Calculated properties

| Compound | Space group | Case | Method | Remark | Result | observed |
|---|---|---|---|---|---|---|
| In2SrGe2O8 | P-3 | - | DFT (PBEsol) | - | formation energy -1.83 eV/atom | - |
| Hf5TiSi6 | C2 | - | DFT (PBEsol) | - | bulk modulus 159 GPa | - |
| K2RbBr3 | P-3m1 | - | DSH | - | calculated band gap 7.97 eV | - |
| VO | P4/nmm | (001) surface, film 13.4 angstroms in thickness | r2SCAN meta-GGA | doubtful | net magnetic moment 0.53 μB/atom | - |
| Sn2Ir2Ba | I4/mmm | (100) surface, film 8.9 angstroms in thickness | r2SCAN meta-GGA | - | density of states within about 0.2 eV of the Fermi level 0.495 states/eV per atom | - |
| HfGeTe | P4/nmm | (100) surface, film 9.6 angstroms in thickness | SOGGA | doubtful: it includes the strain energy of another functional's geometry | surface energy 1.45 J/m2 | - |
| Rh6BaSi4 | P-6m2 | Ge on the Si site (9-fold site), 1 in every 12 substituted | BEEF-vdW | - | density of states within about 0.4 eV of the Fermi level 0.375 states/eV per atom | - |
| Nb2Gd2PO7 | P1 | well-separated dopants | HISS | - | calculated widest gap near the Fermi level 2.592 eV; calculated gap between filled and empty levels 2.592 eV; net spin moment of the cell 28 μB; largest spin moment on one atom 6.941 μB | - |
| Sc2Br2Cl | C2/m | neutral Li at an interstitial site, 30 atoms/cell | rVV10 | doubtful: the moment doesn't fit the electron count, so bands are partly filled on this k-mesh | net spin moment of the cell 0.610 μB; largest spin moment on one atom 0.055 μB | - |
| ZnTe | F-43m | (110) surface, film 8.6 angstroms in thickness | PET-OMat-S (machine-learned potential) | - | surface energy 0.23 J/m2 | surface energy 0.56 J/m² ((110) face, fracture energy, fracture experiments) |
| Re2SSe3 | P-1 | ultrathin sheet, 3-layer stack | rVV10 | - | electron affinity 4.28 eV | - |
| RhSrBaGe | R3m | (11-20) surface, film 6.5 angstroms in thickness | HSE06 hybrid DFT | doubtful: it includes the strain energy of another functional's geometry | surface energy 0.56 J/m2 | - |